| Crystal | Space group | Case | Method | Remark | Result |
|---|---|---|---|---|---|
| wadsleyite (Mg2SiO4) | - | - | PBEsol | doubtful | harmonic mean of the directional hole effective masses 2.284 m₀ |
| WSBr4 | P-1, no. 2 | P = 0.5 GPa | HSE06+D3 | doubtful | harmonic mean of the directional hole effective masses 2.247 m₀ |
| BaNaBiTe3 | P21/m | - | r2SCAN | - | harmonic mean of the directional hole effective masses 0.422 m₀ |
| MoBaO4 | I41/amd, no. 141 | - | LDA | doubtful | harmonic mean of the directional hole effective masses 2.724 m₀ |
| SrAsH | R3m, no. 160 | - | r2SCAN | - | harmonic mean of the directional hole effective masses 0.291 m₀; median energy of optical excitations 4.620 eV |
| Mg3STe2 | P3m1, no. 156 | - | GAM | - | harmonic mean of the directional hole effective masses 0.558 m₀; Hill shear modulus 14.97 GPa; modulus of elasticity (Hill average) 39.40 GPa; stiffness matrix element C11 56.05 GPa; stiffness matrix element C12 26.54 GPa |
| In3YLa2S6 | C2/m, no. 12 | - | PBEsol | - | harmonic mean of the directional hole effective masses 0.324 m₀; Hill shear modulus 22.15 GPa; modulus of elasticity (Hill average) 57.02 GPa; Poisson's ratio (Voigt–Reuss–Hill average) 0.287; v_L (polycrystal) 3.968 km/s |
| KAgHgS2 | P1 | - | MGGAC | doubtful | harmonic mean of the directional hole effective masses 0.558 m₀ |
| CuAu-type In0.5Ga0.5P | - | under biaxial strain of +2.4% in the (001) plane | PBEsol | - | harmonic mean of the directional hole effective masses 0.160 m₀; E_strain 8.216 meV per atom; mean biaxial stress (tension positive) 2.423 GPa |
| CuAuK4AsP | Cm, no. 8 | P = 3 GPa | N12 | doubtful | harmonic mean of the directional hole effective masses 2.218 m₀ |
| BiAlPb2O6 | I4/m, no. 87 | - | r2SCAN | - | harmonic mean of the directional hole effective masses 0.840 m₀ |
| PdHf2S6 | P-1, no. 2 | - | HSE06+D3 | doubtful: two programs disagree under rev-vdW-DF2 | harmonic mean of the directional hole effective masses 1.130 m₀ |
| GaTlSSe | P3m1, no. 156 | - | AK13 | - | harmonic mean of the directional hole effective masses 0.443 m₀ |
| GaAl4NP4 | Imm2, no. 44 | under uniaxial strain of +2% in the [001] direction, other dimensions fixed | PBEsol+D3(BJ) | - | harmonic mean of the directional hole effective masses 0.432 m₀ |
| ordered Sc0.375Ga0.125Al0.5N | Cm, no. 8 | under biaxial strain of +2% in the (010) plane, other dimensions fixed | r2SCAN | - | harmonic mean of the directional hole effective masses 1.231 m₀; E_strain 11.33 meV per atom; mean biaxial stress (tension positive) 7.555 GPa |
| NbScO4 | Cmmm, no. 65 | under uniaxial strain of +0.8% in the [100] direction | LDA | - | harmonic mean of the directional hole effective masses 1.970 m₀; E_strain 1.023 meV per atom; axial stress under uniaxial loading (tensile positive) 3.560 GPa |
| PbZrO3 | Amm2 | +1.5% uniaxial strain along [001], other dimensions held | r²SCAN+SOC | - | harmonic mean of the directional hole effective masses 0.632 m₀; E_strain 1.782 meV per atom; axial stress under uniaxial loading (tensile positive) 2.535 GPa |
| SrZn5Te6 | C2/m | - | PBEsol | doubtful: the gap is so narrow that the bands may be inverted | harmonic mean of the directional hole effective masses 0.351 m₀ |
| CsCdCoH6 | P312 | at 12 GPa | AM05 | doubtful | harmonic mean of the directional hole effective masses 7.348 m₀ |
| TeO3 | R-3c | -2.4% uniaxial strain along [0001] | r2SCAN | - | harmonic mean of the directional hole effective masses 2.776 m₀; E_strain 4.487 meV per atom; axial stress under uniaxial loading (tensile positive) -5.067 GPa |
| AgNaI6 | P-1, no. 2 | under biaxial strain of +1.5% in the (001) plane | GLLB-SC | doubtful | harmonic mean of the directional hole effective masses 0.467 m₀ |
| Na9PTe3 | Pm-3m, no. 221 | - | HSE06 | doubtful | harmonic mean of the directional hole effective masses 1.081 m₀ |
| MgBeSi2As4 | I-4 | -3% biaxial strain in the (001) plane, other dimensions held | LAK | - | harmonic mean of the directional hole effective masses 0.300 m₀; E_strain 21.38 meV per atom; mean biaxial stress (tension positive) -5.570 GPa |
| β-PbO | Pbcm, no. 57 | P = 1 GPa | rev-vdW-DF2 | - | harmonic mean of the directional hole effective masses 1.946 m₀ |